First-principles data

Compound  Method  Electron barrier [eV]
Cu(111) on Mg2SiO4(100) (olivine structure)  r2SCAN+rVV10 with HSE06 band edges  3.62
Pt₃Sn(111) on top of rutile-structured GeO₂(110)  r2SCAN+rVV10 with HSE06 band edges  1.38